Computed values

the aqueous oxidation of the Si-H bond of SiH2(GeH3)-H (a cluster model of SiGe) by H2O2 (3 further explicit waters, etchant at 1 mol/L, multistep oxidation) was studied in B3LYP-D4/C-PCM (remark: this method missed its lab check), where its free energy rise between the two structures that determine the ωB97M-V barrier (25 °C) equals 131.8 kJ mol⁻¹. Within B3LYP-D4/C-PCM, attack by HF2⁻(aq) on the SiON model cluster Si(OSiH3)2(OH)-NHSiH3 with rupture of the Si–N bond (with 3 extra explicit water molecules and 1 M etchant, via an associative route) (remark: this method missed its lab check; a lower path may exist; ωB97M-V's Si-N barriers are far below those from measured etch rates) is found to have a free energy rise between the two structures that determine the ωB97M-V barrier (25 °C) of 67.6 kJ mol⁻¹. Within B3LYP-D4/C-PCM, hydrolytic cleavage of the silicon–carbon bond of the low-k organosilicate model compound SiF3-CH3 by H3O⁺ in aqueous acid (with 6 extra explicit water molecules and 1 M etchant, via an associative route) (remark: this method missed its lab check; probably too high, as the hydronium must stay beside the bond) is found to have a free energy rise between the two structures that determine the ωB97M-V barrier (25 °C) of 161.2 kJ mol⁻¹. the aqueous cleavage of the Zn-O bond of Zn(OH)(H2O)2-OSn(OH)3 (a cluster model of an oxide of In, Ga, Zn or Sn, such as IGZO or ITO) by HF2⁻ (3 further explicit waters, etchant at 1 mol/L, a path on which the metal first binds the new group) was studied in B3LYP-D4/C-PCM (remark: this method missed its lab check; the metal has fewer neighbors than in many solids, so may react far more easily than its film; the metal may hold too few waters; ωB97M-V's barriers on metals are below measured ones; forms with a further bridge, which can be much lower, were left out), where its free energy rise between the two structures that determine the ωB97M-V barrier (25 °C) equals 38.9 kJ mol⁻¹. the rupture of the Si–N linkage upon H2PO4⁻ attack on Si(NHSiH3)2F–NHSiH3 (a molecular model of silicon nitride) in aqueous media (with 3 extra explicit water molecules and 1 M etchant, via an associative route) was studied in B3LYP-D4/C-PCM (remark: this method missed its lab check; ωB97M-V's Si-N barriers are far below those from measured etch rates), where its free energy rise between the two structures that determine the ωB97M-V barrier (25 °C) equals 43.9 kJ mol⁻¹. aq. ClO⁻ oxidation of SiH2(SiH3)-SiH3 (Si-Si bond, Si cluster model) (multistep oxidation in 1 M etchant with 3 extra explicit solvent waters) was studied in B3LYP-D4/C-PCM (remark: this method missed its lab check), where its free energy rise between the two structures that determine the ωB97M-V barrier (25 °C) equals 64.3 kJ mol⁻¹. the rupture of the Si–N linkage upon OH⁻ attack on Si(NH2)2(OH)–NHSiH3 (a molecular model of silicon nitride) in aqueous media (no further explicit waters, etchant at 1 mol/L, associative path) was studied in B3LYP-D4/C-PCM (remark: this method missed its lab check; with so few waters the separated reactants lie too high, so the etchant seems too reactive; ωB97M-V's Si-N barriers are far below those from measured etch rates), where its free energy rise between the two structures that determine the ωB97M-V barrier (25 °C) equals 89.9 kJ mol⁻¹. F⁻-promoted hydrolytic cleavage of the Si–N bond of Si(NH2)3-NH2 (a cluster representing silicon nitride) in water (with 3 extra explicit water molecules and 1 M etchant, via an associative route) was studied in B3LYP-D4/C-PCM (remark: this method missed its lab check; ωB97M-V's Si-N barriers are far below those from measured etch rates), where its free energy rise between the two structures that determine the ωB97M-V barrier (25 °C) equals 89.1 kJ mol⁻¹. Within B3LYP-D4/C-PCM, F⁻ attack on a Ge(SiH3)(OH)2-SiH3 cluster representing SiGe with Ge–Si bond rupture in aqueous medium (microsolvated by 6 additional H2O, c(etchant) = 1 mol/L, direct path without an adduct) (remark: this method missed its lab check; ωB97M-V's barriers for Ge and SiGe are far above those from measured etch rates) is found to have a free energy rise between the two structures that determine the ωB97M-V barrier (25 °C) of 135.9 kJ mol⁻¹. Within B3LYP-D4/C-PCM, the aqueous cleavage of the Si-H bond of Si(SiH3)3-H (a cluster model of silicon) by OH⁻ with N(CH3)4⁺ (3 further explicit waters, etchant at 1 mol/L, its parts already together, associative path) (remark: this method missed its lab check) is found to have a free energy rise between the two structures that determine the ωB97M-V barrier (25 °C) of 84.4 kJ mol⁻¹.